Computed values

## amorphous gallium zinc oxide with an atomic Ga:Zn ratio of 1:5, O atom (neighbours Ga at 1.85 Å (which has 4 O), Zn at 1.90 Å (3 O), Zn at 1.98 Å (4 O); 3.45 Å from the defect) at an O vacancy holding one H (charge 0; as H on metal; the missing O was bonded to 4 Zn; nearest metals Zn at 1.9 Å, Zn at 1.9 Å, Zn at 1.9 Å, Zn at 2.7 Å and Zn at 2.9 Å)
LAK on r²SCAN geometries results
remark: not checked against measurements; a learned potential made the glass; it may ionize in a larger cell; this form is never the stable one in HSE06
isotropic hyperfine interaction constant of the ¹⁷O nucleus: -62.3 MHz
oxygen-17 principal hyperfine parameter A of smallest magnitude: -50.3 MHz
intermediate-magnitude principal value of the ¹⁷O hyperfine tensor: -50.5 MHz
¹⁷O hyperfine tensor eigenvalue of greatest magnitude: -86.2 MHz

## amorphous In-Ga-Zn oxide (In:Ga:Zn = 1:3:2), O atom (neighbours Ga at 1.85 Å (which has 4 O), Zn at 2.07 Å (5 O), In at 2.09 Å (5 O); 2.71 Å from the defect) at an O vacancy (charge +1; the missing O was bonded to 2 In, 1 Ga and 1 Zn; nearest metals In at 2.1 Å, Zn at 2.2 Å, In at 2.4 Å, Ga at 3.0 Å and Zn at 3.1 Å)
LAK on r²SCAN geometries results
remark: not checked against measurements; a learned potential made the glass; this form is never the stable one in HSE06
isotropic hyperfine interaction constant of the ¹⁷O nucleus: -85.0 MHz
oxygen-17 principal hyperfine parameter A of smallest magnitude: -76.0 MHz
intermediate-magnitude principal value of the ¹⁷O hyperfine tensor: -77.0 MHz
¹⁷O hyperfine tensor eigenvalue of greatest magnitude: -101 MHz

## amorphous gallium zinc oxide with an atomic Ga:Zn ratio of 5:1, O atom (neighbours Ga at 1.84 Å (which has 4 O), Ga at 1.86 Å (3 O), Zn at 1.94 Å (4 O); 3.36 Å from the defect) at an O vacancy holding one H (charge 0; as H on metal; the missing O was bonded to 3 Ga; nearest metals Ga at 1.7 Å, Ga at 2.2 Å, Ga at 2.3 Å, Zn at 3.2 Å and Ga at 3.5 Å)
HSE06 on r²SCAN geometries results
remark: not checked against measurements; a learned potential made the glass; this form is never the stable one in HSE06
isotropic hyperfine interaction constant of the ¹⁷O nucleus: -72.2 MHz
oxygen-17 principal hyperfine parameter A of smallest magnitude: -62.0 MHz
intermediate-magnitude principal value of the ¹⁷O hyperfine tensor: -62.5 MHz
¹⁷O hyperfine tensor eigenvalue of greatest magnitude: -92.2 MHz

## amorphous 2:1:1 indium-gallium-zinc oxide, O atom (neighbours Ga at 1.80 Å (which has 3 O), Ga at 2.01 Å (5 O), In at 2.11 Å (6 O); 2.75 Å from the defect) at an O vacancy (charge +1; the missing O was bonded to 2 In and 1 Ga; nearest metals Ga at 1.8 Å, In at 2.1 Å, In at 2.4 Å, In at 2.8 Å and Ga at 3.4 Å)
HSE06 on r²SCAN geometries results
remark: not checked against measurements; a learned potential made the glass; this form is never the stable one in HSE06
isotropic hyperfine interaction constant of the ¹⁷O nucleus: -27.5 MHz
oxygen-17 principal hyperfine parameter A of smallest magnitude: -14.0 MHz
intermediate-magnitude principal value of the ¹⁷O hyperfine tensor: -14.4 MHz
¹⁷O hyperfine tensor eigenvalue of greatest magnitude: -54.1 MHz

## amorphous In-Ga-Zn oxide (In:Ga:Zn = 1:1:2), O atom (neighbours Ga at 1.88 Å (which has 4 O), Zn at 2.06 Å (4 O), In at 2.11 Å (5 O); 2.51 Å from the defect) at an O vacancy holding two H (charge +1; as two H on metals; the missing O was bonded to 1 Ga and 2 Zn; nearest metals Ga at 1.9 Å, Zn at 2.0 Å, Zn at 2.2 Å, Zn at 3.2 Å and Ga at 3.3 Å)
HSE06 on r²SCAN geometries results
remark: a learned potential made the glass; the structure isn't a minimum in HSE06; this form is never the stable one in HSE06
isotropic hyperfine interaction constant of the ¹⁷O nucleus: -8.6 MHz
oxygen-17 principal hyperfine parameter A of smallest magnitude: 4.7 MHz
intermediate-magnitude principal value of the ¹⁷O hyperfine tensor: 4.9 MHz
¹⁷O hyperfine tensor eigenvalue of greatest magnitude: -35.6 MHz

## amorphous indium zinc oxide with an atomic In:Zn ratio of 1:1, O atom (neighbours Zn at 1.99 Å (which has 4 O), Zn at 2.01 Å (4 O), Zn at 2.02 Å (3 O), In at 2.16 Å (6 O); 2.89 Å from the defect) at an O vacancy (charge +1; the missing O was bonded to 1 In and 2 Zn; nearest metals Zn at 1.7 Å, Zn at 1.9 Å, In at 2.4 Å, In at 3.4 Å and Zn at 3.6 Å)
r²SCAN results
remark: not checked against measurements; a learned potential made the glass; it may ionize in a larger cell; this form is never the stable one in HSE06
isotropic hyperfine interaction constant of the ¹⁷O nucleus: -29.6 MHz
oxygen-17 principal hyperfine parameter A of smallest magnitude: -23.5 MHz
intermediate-magnitude principal value of the ¹⁷O hyperfine tensor: -23.6 MHz
¹⁷O hyperfine tensor eigenvalue of greatest magnitude: -41.6 MHz

## underdense amorphous InGaZnO4 of density 5.24 g/cm³, O atom (neighbours Ga at 1.82 Å (which has 4 O), Zn at 2.03 Å (3 O), In at 2.12 Å (5 O); 3.04 Å from the defect) at an O vacancy (charge +1; the missing O was bonded to 1 Ga and 2 Zn; nearest metals Ga at 1.5 Å, Zn at 1.8 Å, Zn at 2.1 Å, Zn at 3.4 Å and Ga at 3.6 Å)
LAK on r²SCAN geometries results
remark: not checked against measurements; a learned potential made the glass; this form is never the stable one in HSE06
isotropic hyperfine interaction constant of the ¹⁷O nucleus: -84.0 MHz
oxygen-17 principal hyperfine parameter A of smallest magnitude: -73.0 MHz
intermediate-magnitude principal value of the ¹⁷O hyperfine tensor: -74.0 MHz
¹⁷O hyperfine tensor eigenvalue of greatest magnitude: -105 MHz

## amorphous indium zinc oxide with an atomic In:Zn ratio of 2:1, O atom (neighbours Zn at 2.09 Å (which has 5 O), Zn at 2.14 Å (5 O), In at 2.22 Å (6 O), In at 2.25 Å (5 O); 2.76 Å from the defect) at an O vacancy holding one H (charge 0; as H on metal; the missing O was bonded to 3 In; nearest metals In at 2.0 Å, In at 2.0 Å, In at 2.7 Å, In at 3.4 Å and In at 3.5 Å)
HSE06 on r²SCAN geometries results
remark: not checked against measurements; a learned potential made the glass; it may ionize in a larger cell; this form is never the stable one in HSE06
isotropic hyperfine interaction constant of the ¹⁷O nucleus: -40.3 MHz
oxygen-17 principal hyperfine parameter A of smallest magnitude: -31.1 MHz
intermediate-magnitude principal value of the ¹⁷O hyperfine tensor: -31.6 MHz
¹⁷O hyperfine tensor eigenvalue of greatest magnitude: -58.3 MHz

## amorphous 1:3:6 indium-gallium-zinc oxide, O atom (neighbours Ga at 1.86 Å (which has 4 O), Ga at 1.87 Å (3 O), Zn at 2.10 Å (5 O); 3.18 Å from the defect) at an O vacancy (charge +1; the missing O was bonded to 2 Ga and 1 Zn; nearest metals Ga at 1.7 Å, Zn at 2.6 Å, Zn at 3.1 Å, Ga at 3.2 Å and Zn at 3.5 Å)
HSE06 on r²SCAN geometries results
remark: not checked against measurements; a learned potential made the glass; this form is never the stable one in HSE06
isotropic hyperfine interaction constant of the ¹⁷O nucleus: -74.3 MHz
oxygen-17 principal hyperfine parameter A of smallest magnitude: -65.0 MHz
intermediate-magnitude principal value of the ¹⁷O hyperfine tensor: -65.4 MHz
¹⁷O hyperfine tensor eigenvalue of greatest magnitude: -92.4 MHz

## amorphous 1:4:1 indium-gallium-zinc oxide, O atom (neighbours Zn at 1.98 Å (which has 4 O), In at 2.08 Å (5 O), In at 2.14 Å (6 O); 3.71 Å from the defect) at an O vacancy holding one H (charge 0; as H on metal; the missing O was bonded to 3 Ga; nearest metals Ga at 1.8 Å, Ga at 2.0 Å, Ga at 2.3 Å, In at 2.9 Å and Zn at 3.1 Å)
LAK on r²SCAN geometries results
remark: not checked against measurements; a learned potential made the glass; the structure isn't a minimum in HSE06; this form is never the stable one in HSE06
isotropic hyperfine interaction constant of the ¹⁷O nucleus: -65.8 MHz
oxygen-17 principal hyperfine parameter A of smallest magnitude: -51.6 MHz
intermediate-magnitude principal value of the ¹⁷O hyperfine tensor: -51.7 MHz
¹⁷O hyperfine tensor eigenvalue of greatest magnitude: -94.1 MHz

## amorphous Ga2O3, O atom (neighbours Ga at 1.83 Å (which has 4 O), Ga at 2.05 Å (6 O), Ga at 2.08 Å (4 O), Ga at 2.14 Å (5 O); 2.99 Å from the defect) at an O vacancy (charge +1; the missing O was bonded to 3 Ga; nearest metals Ga at 1.9 Å, Ga at 2.3 Å, Ga at 2.9 Å, Ga at 3.2 Å and Ga at 3.5 Å)
r²SCAN results
remark: not checked against measurements; a learned potential made the glass; this form is never the stable one in HSE06
isotropic hyperfine interaction constant of the ¹⁷O nucleus: -60.4 MHz
oxygen-17 principal hyperfine parameter A of smallest magnitude: -51.6 MHz
intermediate-magnitude principal value of the ¹⁷O hyperfine tensor: -51.7 MHz
¹⁷O hyperfine tensor eigenvalue of greatest magnitude: -77.8 MHz

## amorphous 2:2:1 indium-gallium-zinc oxide, O atom (neighbours Zn at 2.01 Å (which has 4 O), Ga at 2.09 Å (5 O), In at 2.16 Å (6 O), In at 2.31 Å (6 O); 2.51 Å from the defect) at interstitial H (charge 0; as H on metal; nearest metals Zn at 1.7 Å, Ga at 1.9 Å, In at 2.9 Å, Ga at 3.1 Å and In at 3.1 Å)
LAK on r²SCAN geometries results
remark: a learned potential made the glass; the structure isn't a minimum in HSE06; this form is never the stable one in HSE06
isotropic hyperfine interaction constant of the ¹⁷O nucleus: -27.3 MHz
oxygen-17 principal hyperfine parameter A of smallest magnitude: -5.7 MHz
intermediate-magnitude principal value of the ¹⁷O hyperfine tensor: -5.9 MHz
¹⁷O hyperfine tensor eigenvalue of greatest magnitude: -70.3 MHz

## amorphous 2:1:3 indium-gallium-zinc oxide, O atom (neighbours Ga at 1.86 Å (which has 3 O), Zn at 1.97 Å (4 O), In at 2.15 Å (5 O); 2.86 Å from the defect) at an O vacancy (charge +1; the missing O was bonded to 1 Ga and 2 Zn; nearest metals Ga at 1.7 Å, Zn at 2.0 Å, Zn at 2.1 Å, Zn at 3.0 Å and Ga at 3.5 Å)
LAK on r²SCAN geometries results
remark: not checked against measurements; a learned potential made the glass; this form is never the stable one in HSE06
isotropic hyperfine interaction constant of the ¹⁷O nucleus: -40.9 MHz
oxygen-17 principal hyperfine parameter A of smallest magnitude: -30.6 MHz
intermediate-magnitude principal value of the ¹⁷O hyperfine tensor: -30.9 MHz
¹⁷O hyperfine tensor eigenvalue of greatest magnitude: -61.2 MHz

## amorphous indium zinc oxide with an atomic In:Zn ratio of 1:3, O atom (neighbours Zn at 1.93 Å (which has 4 O), Zn at 1.96 Å (3 O), Zn at 1.98 Å (4 O), In at 2.18 Å (5 O); 2.78 Å from the defect) at interstitial H (charge 0; as H on metal; nearest metals Zn at 1.6 Å, Zn at 1.7 Å, Zn at 2.8 Å, In at 2.9 Å and Zn at 3.4 Å)
r²SCAN results
remark: a learned potential made the glass; the structure isn't a minimum in HSE06; this form is never the stable one in HSE06
isotropic hyperfine interaction constant of the ¹⁷O nucleus: -19.0 MHz
oxygen-17 principal hyperfine parameter A of smallest magnitude: -1.8 MHz
intermediate-magnitude principal value of the ¹⁷O hyperfine tensor: -2.1 MHz
¹⁷O hyperfine tensor eigenvalue of greatest magnitude: -53.1 MHz

## amorphous 2:3:1 indium-gallium-zinc oxide, O atom (neighbours Ga at 1.86 Å (which has 4 O), Ga at 1.87 Å (4 O), Ga at 1.88 Å (3 O); 3.61 Å from the defect) at an O vacancy holding one H (charge 0; as H on metal; the missing O was bonded to 1 In, 1 Ga and 1 Zn; nearest metals In at 1.9 Å, Zn at 2.1 Å, Ga at 2.3 Å, In at 3.3 Å and In at 3.4 Å)
r²SCAN results
remark: not checked against measurements; a learned potential made the glass; it may ionize in a larger cell; this form is never the stable one in HSE06
isotropic hyperfine interaction constant of the ¹⁷O nucleus: -53.3 MHz
oxygen-17 principal hyperfine parameter A of smallest magnitude: -45.3 MHz
intermediate-magnitude principal value of the ¹⁷O hyperfine tensor: -45.6 MHz
¹⁷O hyperfine tensor eigenvalue of greatest magnitude: -69.0 MHz

## amorphous gallium zinc oxide with an atomic Ga:Zn ratio of 1:1, O atom (neighbours Ga at 1.82 Å (which has 3 O), Ga at 1.88 Å (4 O), Zn at 2.04 Å (4 O); 3.07 Å from the defect) at an O vacancy (charge +1; the missing O was bonded to 2 Ga and 1 Zn; nearest metals Ga at 1.9 Å, Zn at 2.2 Å, Ga at 2.9 Å, Ga at 3.0 Å and Ga at 3.6 Å)
LAK on r²SCAN geometries results
remark: not checked against measurements; a learned potential made the glass; this form is never the stable one in HSE06
isotropic hyperfine interaction constant of the ¹⁷O nucleus: -49.3 MHz
oxygen-17 principal hyperfine parameter A of smallest magnitude: -33.2 MHz
intermediate-magnitude principal value of the ¹⁷O hyperfine tensor: -33.8 MHz
¹⁷O hyperfine tensor eigenvalue of greatest magnitude: -80.9 MHz

## amorphous gallium zinc oxide with an atomic Ga:Zn ratio of 1:2, O atom (neighbours Ga at 1.95 Å (which has 4 O), Ga at 1.96 Å (3 O), Zn at 1.97 Å (4 O), Zn at 2.15 Å (4 O); 1.69 Å from the defect) at an O vacancy holding one H (charge 0; as H on metal; the missing O was bonded to 3 Ga; nearest metals Ga at 1.7 Å, Ga at 1.9 Å, Ga at 2.1 Å, Zn at 2.6 Å and Zn at 3.4 Å)
LAK on r²SCAN geometries results
remark: not checked against measurements; a learned potential made the glass; it may ionize in a larger cell; this form is never the stable one in HSE06
isotropic hyperfine interaction constant of the ¹⁷O nucleus: -74.0 MHz
oxygen-17 principal hyperfine parameter A of smallest magnitude: -63.9 MHz
intermediate-magnitude principal value of the ¹⁷O hyperfine tensor: -63.9 MHz
¹⁷O hyperfine tensor eigenvalue of greatest magnitude: -94.2 MHz

## amorphous Ga-Zn oxide (Ga:Zn = 2:1), O atom (neighbours Ga at 1.86 Å (which has 4 O), Zn at 1.97 Å (4 O), Zn at 2.09 Å (5 O); H at 2.10 Å; 2.09 Å from the defect) at an O vacancy holding two H (charge +1; as two H on metals; the missing O was bonded to 2 Ga and 2 Zn; nearest metals Ga at 2.2 Å, Zn at 2.4 Å, Ga at 2.4 Å, Zn at 2.6 Å and Ga at 3.6 Å)
HSE06 on r²SCAN geometries results
remark: a learned potential made the glass; this form is never the stable one in HSE06
isotropic hyperfine interaction constant of the ¹⁷O nucleus: -43.0 MHz
oxygen-17 principal hyperfine parameter A of smallest magnitude: -13.0 MHz
intermediate-magnitude principal value of the ¹⁷O hyperfine tensor: -14.0 MHz
¹⁷O hyperfine tensor eigenvalue of greatest magnitude: -102 MHz

## amorphous indium gallium oxide with an atomic In:Ga ratio of 1:2, O atom (neighbours Ga at 1.79 Å (which has 3 O), In at 2.12 Å (5 O), In at 2.22 Å (7 O); 2.72 Å from the defect) at an O vacancy (charge +1; the missing O was bonded to 2 Ga; nearest metals Ga at 1.7 Å, Ga at 1.9 Å, Ga at 2.6 Å, In at 3.3 Å and In at 3.6 Å)
r²SCAN results
remark: not checked against measurements; a learned potential made the glass; this form is never the stable one in HSE06
isotropic hyperfine interaction constant of the ¹⁷O nucleus: -45.4 MHz
oxygen-17 principal hyperfine parameter A of smallest magnitude: -29.9 MHz
intermediate-magnitude principal value of the ¹⁷O hyperfine tensor: -30.7 MHz
¹⁷O hyperfine tensor eigenvalue of greatest magnitude: -75.6 MHz

## amorphous In-Ga-Zn oxide (In:Ga:Zn = 3:1:1), O atom (neighbours Zn at 2.03 Å (which has 4 O), Ga at 2.14 Å (4 O), In at 2.20 Å (4 O), In at 2.26 Å (6 O); 2.7 Å from the defect) at an O vacancy (charge +1; the missing O was bonded to 2 In and 1 Ga; nearest metals Ga at 1.8 Å, In at 2.0 Å, In at 2.9 Å, In at 3.3 Å and Zn at 3.3 Å)
HSE06 on r²SCAN geometries results
remark: not checked against measurements; a learned potential made the glass; this form is never the stable one in HSE06
isotropic hyperfine interaction constant of the ¹⁷O nucleus: -173 MHz
oxygen-17 principal hyperfine parameter A of smallest magnitude: -150 MHz
intermediate-magnitude principal value of the ¹⁷O hyperfine tensor: -152 MHz
¹⁷O hyperfine tensor eigenvalue of greatest magnitude: -216 MHz

## amorphous 4:2:3 indium-gallium-zinc oxide, O atom (neighbours Zn at 1.87 Å (which has 3 O), In at 2.08 Å (4 O), In at 2.17 Å (6 O); 2.66 Å from the defect) at an O vacancy (charge +1; the missing O was bonded to 2 In and 2 Zn; nearest metals In at 1.9 Å, Zn at 2.2 Å, In at 2.3 Å, Zn at 2.6 Å and In at 3.4 Å)
HSE06 on r²SCAN geometries results
remark: not checked against measurements; a learned potential made the glass; this form is never the stable one in HSE06
isotropic hyperfine interaction constant of the ¹⁷O nucleus: -40.6 MHz
oxygen-17 principal hyperfine parameter A of smallest magnitude: -29.2 MHz
intermediate-magnitude principal value of the ¹⁷O hyperfine tensor: -29.5 MHz
¹⁷O hyperfine tensor eigenvalue of greatest magnitude: -63.2 MHz

## amorphous indium gallium oxide with an atomic In:Ga ratio of 1:5, O atom (neighbours Ga at 1.81 Å (which has 4 O), In at 2.13 Å (5 O), In at 2.13 Å (6 O); 2.44 Å from the defect) at interstitial H (charge 0; as H on metal; nearest metals Ga at 2.2 Å, In at 2.8 Å, Ga at 2.8 Å, Ga at 3.0 Å and Ga at 3.1 Å)
r²SCAN results
remark: a learned potential made the glass; the structure isn't a minimum in HSE06; this form is never the stable one in HSE06
isotropic hyperfine interaction constant of the ¹⁷O nucleus: -27.7 MHz
oxygen-17 principal hyperfine parameter A of smallest magnitude: -12.5 MHz
intermediate-magnitude principal value of the ¹⁷O hyperfine tensor: -12.9 MHz
¹⁷O hyperfine tensor eigenvalue of greatest magnitude: -57.9 MHz

## amorphous 3:1:2 indium-gallium-zinc oxide, O atom (neighbours Zn at 1.99 Å (which has 4 O), In at 2.03 Å (4 O), In at 2.33 Å (4 O), In at 2.38 Å (6 O); 3.02 Å from the defect) at an O vacancy (charge +1; the missing O was bonded to 3 In; nearest metals In at 2.1 Å, In at 2.3 Å, In at 3.0 Å, Zn at 3.4 Å and Zn at 3.4 Å)
HSE06 on r²SCAN geometries results
remark: not checked against measurements; a learned potential made the glass; it may ionize in a larger cell; this form is never the stable one in HSE06
isotropic hyperfine interaction constant of the ¹⁷O nucleus: -96.0 MHz
oxygen-17 principal hyperfine parameter A of smallest magnitude: -77.0 MHz
intermediate-magnitude principal value of the ¹⁷O hyperfine tensor: -78.0 MHz
¹⁷O hyperfine tensor eigenvalue of greatest magnitude: -133 MHz

## amorphous 4:1:1 indium-gallium-zinc oxide, O atom (neighbours In at 2.19 Å (which has 6 O), In at 2.25 Å (6 O), In at 2.32 Å (5 O), In at 2.35 Å (5 O); 2.6 Å from the defect) at an O vacancy (charge +1; the missing O was bonded to 3 In; nearest metals In at 1.8 Å, In at 2.3 Å, In at 2.7 Å, In at 3.8 Å and In at 3.9 Å)
LAK on r²SCAN geometries results
remark: not checked against measurements; a learned potential made the glass; it may ionize in a larger cell; this form is never the stable one in HSE06
isotropic hyperfine interaction constant of the ¹⁷O nucleus: -93.0 MHz
oxygen-17 principal hyperfine parameter A of smallest magnitude: -82.0 MHz
intermediate-magnitude principal value of the ¹⁷O hyperfine tensor: -82.0 MHz
¹⁷O hyperfine tensor eigenvalue of greatest magnitude: -115 MHz

## amorphous 1:1:4 indium-gallium-zinc oxide, O atom (neighbours Zn at 1.97 Å (which has 5 O), Zn at 1.97 Å (4 O), Zn at 2.00 Å (4 O); H at 2.26 Å; 2.26 Å from the defect) with the most spin in its sphere at interstitial H (charge 0; as H on metal; nearest metals Zn at 1.8 Å, Zn at 1.9 Å, Zn at 2.9 Å, Zn at 2.9 Å and Ga at 3.2 Å)
HSE06 on r²SCAN geometries results
remark: a learned potential made the glass; this form is never the stable one in HSE06
isotropic hyperfine interaction constant of the ¹⁷O nucleus: -55.0 MHz
oxygen-17 principal hyperfine parameter A of smallest magnitude: -6.0 MHz
intermediate-magnitude principal value of the ¹⁷O hyperfine tensor: -7.0 MHz
¹⁷O hyperfine tensor eigenvalue of greatest magnitude: -154 MHz

## amorphous 2:1:2 indium-gallium-zinc oxide, O atom (neighbours Ga at 1.85 Å (which has 4 O), Zn at 1.94 Å (4 O), In at 2.31 Å (7 O), In at 2.48 Å (6 O); 2.56 Å from the defect) at interstitial H (charge 0; as H on metal; nearest metals Zn at 1.7 Å, Zn at 2.8 Å, Ga at 2.9 Å, In at 3.2 Å and In at 3.3 Å)
LAK on r²SCAN geometries results
remark: a learned potential made the glass; the structure isn't a minimum in HSE06; this form is never the stable one in HSE06
isotropic hyperfine interaction constant of the ¹⁷O nucleus: -38.3 MHz
oxygen-17 principal hyperfine parameter A of smallest magnitude: -20.9 MHz
intermediate-magnitude principal value of the ¹⁷O hyperfine tensor: -21.2 MHz
¹⁷O hyperfine tensor eigenvalue of greatest magnitude: -72.8 MHz

## amorphous indium gallium oxide with an atomic In:Ga ratio of 1:1, O atom (neighbours Ga at 1.87 Å (which has 4 O), In at 2.14 Å (5 O), In at 2.14 Å (4 O); 2.34 Å from the defect) at an O vacancy (charge +1; the missing O was bonded to 2 In and 1 Ga; nearest metals Ga at 1.7 Å, In at 1.9 Å, In at 2.7 Å, Ga at 3.1 Å and Ga at 3.3 Å)
r²SCAN results
remark: not checked against measurements; a learned potential made the glass; this form is never the stable one in HSE06
isotropic hyperfine interaction constant of the ¹⁷O nucleus: -46.7 MHz
oxygen-17 principal hyperfine parameter A of smallest magnitude: -33.1 MHz
intermediate-magnitude principal value of the ¹⁷O hyperfine tensor: -33.4 MHz
¹⁷O hyperfine tensor eigenvalue of greatest magnitude: -73.4 MHz

## amorphous 3:2:1 indium-gallium-zinc oxide, O atom (neighbours Ga at 1.85 Å (which has 3 O), In at 2.10 Å (5 O), In at 2.14 Å (5 O); 2.1 Å from the defect) at an O vacancy (charge +1; the missing O was bonded to 3 In and 1 Ga; nearest metals Ga at 1.5 Å, In at 1.9 Å, In at 2.3 Å, In at 2.9 Å and Ga at 3.7 Å)
LAK on r²SCAN geometries results
remark: not checked against measurements; a learned potential made the glass; this form is never the stable one in HSE06
isotropic hyperfine interaction constant of the ¹⁷O nucleus: -53.3 MHz
oxygen-17 principal hyperfine parameter A of smallest magnitude: -42.8 MHz
intermediate-magnitude principal value of the ¹⁷O hyperfine tensor: -43.1 MHz
¹⁷O hyperfine tensor eigenvalue of greatest magnitude: -74.1 MHz